Simulation summary

| compound | symmetry | system | functional | remark | result |
|---|---|---|---|---|---|
| intermediate in the aqueous cleavage of the Si-O bond of Si(CH=CH2)(CH3)2-OSiH3 (a cluster model of a silylated oxide or low-k film) by F⁻ | - | 3 further explicit waters, etchant at 1 mol/L, associative path; at this point: adduct | B3LYP-D4/C-PCM | - | distance between the central Si and the leaving O 1.834 Å; new Si–F bond length 1.921 Å; bond angle between the newly attached and departing groups 175 degrees |
| IrAl | Pm-3m | vacancy-assisted Pd migration, on Al's site, paired with a vacancy of Al | PBEsol on r²SCAN geometries | not checked against measurements; activation energies built on it missed their lab check | E_m (3D) 3.15 eV; highest transition-state energy among the impurity hops, referenced to the ground-state impurity–vacancy complex 3.32 eV |
| the reactant complex of the gas-phase abstraction Ti(CH3CH(CH3)O)4 + CH3 → Ti(CH3CH(CH2)O)(CH3CH(CH3)O)3 + CH4 | - | doublet | ωB97M-V//ωB97X-D3(BJ) | not checked against measurements | H(298 K) − ΣH(free reactants, 298 K) -6.7 kJ/mol |
| bixbyite indium(III) oxide | Ia-3 | O vacancy paired with a N dopant on an O site (V_O–N_O), net spin 0 μB at charge +3 and 1 μB at charge +2, in a metastable form at charge +2 | HSE | one charge is never the lowest (negative U); the pair isn't bound at some charges; depends on the cell's size; such values missed their lab check | Franck–Condon energy E_FC in final charge state +3, from the ground-state geometry of initial charge state +2 0.32 eV; Huang–Rhys S of the final charge state +3 after a vertical transition at the geometry of charge state +2 7.4; effective mode energy in charge state +3, one-dimensional +3/+2 configuration coordinate 23 meV; effective mode energy in charge state +2, one-dimensional +3/+2 configuration coordinate 11 meV |
| clean monoclinic HfO2(-111) surface | - | band of the antisymmetric deformation of CH3 bonded to N (8 modes per cell) at the reacting site after the step SiMe2(NMe2)2 → SiMe2(NMe2)* + NMe2*, 1.3 nm² cell | rev-vdW-DF2 | such values missed their lab check in r2SCAN+rVV10; the product may have lower forms | harmonic freq. (intensity-weighted avg.) 1439 1/cm |
| H2O* → OH* + H* on Mo(110) precovered with 1.8 CH2CHCHCH2/nm² | - | 1.12 nm² cell | r²SCAN+rVV10//rev-vdW-DF2 | not checked against measurements; the layer has a lower arrangement that the search missed | reaction energy for separately adsorbed reactants and products -1.74 eV |
| (10-10) surface of β-Si3N4 bearing 4.5 NH2 and 4.5 NH per square nanometer | - | band of the rock of NH2 bonded to Si (the lower in wavenumber of 2 such; 2 modes per cell) at the reacting site after the step N-H* + HfCl4 → N-HfCl3* + HCl, 1.3 nm² cell | GGA-PBEsol | not checked against measurements; the product may have lower forms; less sure, as it couples to atoms that were held; rough, from few k-points | integrated IR absorption intensity per cell, summed over both in-plane polarisations 88 km/mol |
| α-quartz SiO2 | P3221 | Ge on Si's site next to interstitial Cu, in its lowest form at each charge | r²SCAN | not checked against measurements | relaxation volume of the defect with charge +1, electron chemical potential at the VBM 11.0 Å³; relaxation volume in charge state +1 with the Fermi level at the conduction band minimum 25.9 Å³; change in formation energy per unit tensile biaxial strain in the (001) plane for charge state +1 with the Fermi level at the valence band maximum -53 meV/%; dE_f/dε for uniaxial stress ∥ [100] (ε > 0 in tension, q = +1, E_F = E_VBM, min. over orientations) -37 meV/%; max. dE_f/dε over orientations (uniaxial stress ∥ [100], tensile ε > 0, q = +1, E_F = E_VBM) -13 meV/% |
| TaN | P-62m | P trapped at a vacancy of N, P next to 5 Ta and 2 N, including the vacancy's formation, P taken from PH3 with release of H2, removed N referred to the pure element | PBEsol on rescaled r²SCAN geometries | not checked against measurements | heat of solution without zero-point correction 4.34 eV; solution energy with zero-point vibrational energy (ZPVE) evaluated at the r2SCAN level 4.20 eV |
| Cu | Fm-3m | Ni-F pair (Ni on Cu's site and F on Cu's site), 108-site supercell, 2.07 Å apart, on lattice sites 2.53 Å apart, sharing 4 host neighbours | r²SCAN | - | local magnetic moment on Ni 0.36 μB; local magnetic moment on F 0.02 μB |
| HfO2/SiO2 bilayer on (001) silicon | - | model's 2 Hf atoms bonded to five O in the amorphous HfO2 in a stack | PBEsol on HSE06 geometries | atoms' shifts narrowly missed their lab check; one small model of the interface; the frozen core made Hf's shifts 21% too large in test molecules | avg. initial-state Hf 4f CLS vs. mean BE in the a-HfO2 interior 0.10 eV; minimum initial-state Hf 4f core-level shift relative to the mean line inside the amorphous HfO2 -0.18 eV; highest initial-state Hf 4f CLS from the average line in the interior of the amorphous HfO2 0.38 eV |
| amorphous In-Zn oxide (In:Zn = 1:2) | - | Zn atom (neighbours O at 1.99, 2.00 and 2.01 Å; H at 1.61 Å; nearest metal Zn at 3.05 Å; 1.61 Å from the defect) at interstitial H (charge -1; as H on metal; nearest metals Zn at 1.6 Å, Zn at 1.8 Å, Zn at 2.5 Å, In at 2.9 Å and Zn at 3.3 Å) | LAK on r²SCAN geometries | such values missed their lab check; a learned potential made the glass; usually not the lowest form at this charge; the sign means little, as η is near 1 | ⁶⁷Zn NQCC (C_Q) 10.3 MHz; asymmetry η_Q of the quadrupole coupling tensor 0.94 |
| vacant oxygen site near the boundary between amorphous SiO2 and the (-201) face of β-phase Ga2O3 | - | 1.2 Å into the β-Ga2O3 from interface 2, at a site bonded to 3 Ga + 1 Si | HISS | one site in one model; a metastable level in HSE06; the same calculation in HSE06 missed its lab check | (+1/0) CTL referenced to the VBM of β-Ga2O3 3.58 eV |
| niobium trialuminide (NbAl3) | I4/mmm | D022 structure, in compression along [100], other stresses relaxed | r²SCAN | past the first instability in r2SCAN | dilatation ΔV/V_0 at an applied compressive strain of 12% -4.2 %; dilatation ΔV/V_0 at an applied compressive strain of 13% -4.1 %; dilatation ΔV/V_0 at an applied compressive strain of 14% -3.4 % |
| Sr4Ti3O10:K,Ta (RP structure, 2 K_Sr and 2 Ta_Ti per 2 f.u.) | - | lowest arrangement found, stress-free, space group C2, the ideal Ruddlesden-Popper cell's axes a ≤ b, single domain at 0 K and fixed strain | DFT-LDA | the same calculation in r2SCAN+rVV10 missed its lab check; the Ruddlesden-Popper cell can't hold tilts that may lower it; the cell is polar, so this may be a frozen ferroelectric's response | ⟨ε_s⟩ 79.5; static k-value in the a direction 109; static dielectric tensor component ε_bb 110; total (ionic + electronic) dielectric constant in the c direction 19.4 |
| surface reaction Si3H8(a) → SiH3SiH2SiH2(a) + H(a) on the Si termination of HfSi(210) (unit cell axes b < c < a) | - | - | RPBE//rev-vdW-DF2 | - | E_a,app (from the gas-phase reactant) -0.72 eV |
| germanium (Ge) | - | F interstitial paired with S at a substitutional site (F_i–S_Ge), at the measured lattice, charge +1, atom: S with 4 Ge at 2.45 to 3.00 Å, part of the defect | HSE06 ΔSCF on r²SCAN geometries | such values missed their lab check, which had only other elements; one k-point can split like atoms by about 0.3 eV | ΔE_B(S 2p) relative to S_Ge (q = 0) 0.66 eV |
| h-BN | P63/mmc | Be on B's site next to N on B's site, at the measured lattice, charge +1 | r²SCAN | - | Bader atomic charge at a single N site (distance to defect centre: 0.7 Å) -0.97 e; Bader atomic charge at a single N site (distance to defect centre: 1.3 Å) 0.07 e; Bader atomic charge at a single N site (distance to defect centre: 1.8 Å) -1.14 e; Bader atomic charge at a single N site (distance to defect centre: 2.0 Å) -2.22 e; average partial charge from Bader analysis of 2 boron atoms 2.2 Å away from the defect center 2.21 e; Bader atomic charge at a single N site (distance to defect centre: 2.6 Å) -1.19 e |
| loss of one O atom from adsorbed PFO to the Pt(111) surface, leaving PF* and O* | - | - | harmonic transition-state theory on RPBE//rev-vdW-DF2 | - | log10 of the forward rate constant in s⁻¹ at 200 °C -8.9; log10 of the forward rate constant in s⁻¹ at 300 °C -5.1; log10 of the forward rate constant in s⁻¹ at 400 °C -2.4; log10 of the reverse rate constant in s⁻¹ at 300 °C, per site at unit coverages 2.7 |
| Pca2_1 HfO2:Sr with 3.12% Sr on the cation sublattice and 1.56% compensating plus 3.12% uncompensated V_O on the O sublattice | - | stress-free, one quasi-random Hf31SrO61 cell, uniform polarization reversal through the tetragonal structure | r²SCAN+rVV10 | - | average relative displacement of anions and cations on polarization reversal 0.541 Å; Z* of an anion averaged over its travel -1.94 e |
| the aqueous cleavage of the Sn-O bond of SnF3-OSi(OH)3 (a cluster model of a silicate of Sn) by HF2⁻ | - | 3 further explicit waters, etchant at 1 mol/L, a path on which the metal first binds the new group | r²SCAN-D4/SMD//B3LYP-D4 | this method missed its lab check; the metal has fewer neighbors than in many solids, so may react far more easily than its film; the metal may hold too few waters; ωB97M-V's barriers on metals are below measured ones; forms with a further bridge, which can be much lower, were left out | Gibbs free energy barrier at 25 °C (largest rise from the reactants or any preceding minimum) 54.8 kJ/mol; lg(k/s⁻¹) per bond from Eyring theory at 25 °C and c(etchant) = 1 mol/L 3.2 |
| NbB2 | P6/mmm | Be migration by the vacancy mechanism, on Nb's site, paired with a vacancy of Nb | PBEsol on r²SCAN geometries | the same calculation in r2SCAN missed its lab check | diffusion activation energy at constant vacancy concentration 5.08 eV |
| ordered In0.5Ga0.5As | - | gallium recoil atom, CuAu-ordered zinc blende structure, bonded to 4 As, 144-atom cell at 0 K, kicked along [-0.61 -1 0.69], 12° from pointing at a bonded neighbour, on a line that passes 0.5 Å from the As atom 2.4 Å ahead, one trajectory after a recoil of 15.7 eV | r²SCAN | not checked against measurements | excess energy of the relaxed damaged cell over the undamaged cell 5.38 eV |
| amorphous In-Ga-Zn oxide (In:Ga:Zn = 10:1:1) | - | In atom (neighbours O at 2.01, 2.05, 2.09 and 2.09 Å; nearest metal In at 3.27 Å; 6.77 Å from the defect) at an O vacancy holding one H (charge 0; as H on metal; the missing O was bonded to 2 In and 1 Ga; nearest metals Ga at 2.1 Å, In at 2.4 Å, In at 2.8 Å, In at 3.2 Å and In at 3.5 Å) | LAK on r²SCAN geometries | not checked against measurements; a learned potential made the glass; it may ionize in a larger cell; the isotropic part lacks core polarization; this form is never the stable one in HSE06 | ¹¹⁵In isotropic hyperfine coupling constant 155 MHz; smallest-magnitude principal value of the ¹¹⁵In hyperfine tensor 150 MHz; principal ¹¹⁵In hyperfine coupling constant of intermediate magnitude 151 MHz; principal ¹¹⁵In hyperfine coupling constant of greatest magnitude 166 MHz |
| zinc-blende AlP | F-43m | Ta on Al's site, charge +2, no free-carrier scattering, 1e20 defects/cm³ | PBEsol (partly with r²SCAN force constants) + T-matrix and Boltzmann transport | the same calculation in r2SCAN missed its lab check on dopants that give free carriers; the defect's scattering is probably a little low; from a small supercell, whose images affect the defect strongly | k_L (T = 300 K, boundary scattering length 20 nm) 8.07 W/mK; k_L (T = 300 K, boundary scattering length 100 nm) 13.6 W/mK; k_L (T = 300 K, boundary scattering length 1000 nm) 18.9 W/mK |
| boron carbide (B4C) | Cm | Mn interstitial (Mn_i) | r²SCAN with HSE06 band edges | a lower state may be missing; such peaks were too low in GaN | E_em (radiative e⁻ capture, initial charge +1) 1.80 eV |
| otherwise hydrogen-covered diamond (110) surface | - | reaction PH2* → PH* + H* (decomposition of an adsorbed fragment; the group's H moves to a surface C atom that is bonded to its site) at two bonded surface atoms (C-PH2 and bare C), 1.07 nm² cell | r²SCAN+rVV10 | - | outward dipole moment of the cell at the transition state relative to the unreacted surface -0.06 e Å; change in the cell's outward dipole with the products adsorbed, from the surface before the step -0.03 e Å |
| single Cs atom on freestanding 1T-HfS2 monolayer with two S vacancies at nearest sites on opposite faces | - | - | r²SCAN+rVV10 | not checked against measurements | penetration barrier through the sheet from the landing site 3.84 eV |
| monolayer InS (GaSe type) on monolayer SnSe2, antiparallel-stacked, AbC AccA | - | sites lettered from the bottom, anions in capitals, strained to a common lattice | optB86b-vdW | not checked against measurements | electrostatic potential of the top vacuum region relative to the bottom one 12.3 mV; interlayer shear mode frequency in the rigid-layer approximation 14.5 1/cm; wavenumber of the rigid-layer breathing mode 27.0 1/cm |
| A-type lanthana | - | Zr dopant on a La site (Zr_La), charge 0, spin 1/2, about Cs symmetry, nucleus: Zr with 5 O at 2.06 to 2.17 Å, part of the defect and with the most spin | PBEsol on HSE06 geometries | hardly checked against measurements for such a metal; this charge is never the stable one; much of the isotropic part may be the PAW potential's error; the isotropic part is numerically unsure by about 3 MHz; the orbital term is left out, and may be large; the isotropic part lacks core polarization | ⁹¹Zr isotropic hyperfine coupling constant -42.6 MHz |
| gas-phase dipolar dissociation e⁻ + WOCl4(thf) → WOCl4⁻ + THF⁺ + e⁻ | - | thf: tetrahydrofuran | PBE0-D3(BJ)//ωB97X-D3(BJ) | not checked against measurements | thermochemical reaction threshold ΔE(0 K) 6.32 eV |
| bare AlN(10-10) surface | - | band of the antisymmetric C-H stretch of CH3 bonded to N (mixed with the C-H stretch of CH3 bonded to N; the 3rd highest in wavenumber of 3 such; 2 modes per cell) at the reacting site after the step Hf(NMe2)4 → Hf(NMe2)3* + NMe2*, 0.9 nm² cell | HSE06-D3(BJ) | the product may have lower forms | d_avg of the bonds involved in the stretching mode 1.102 Å |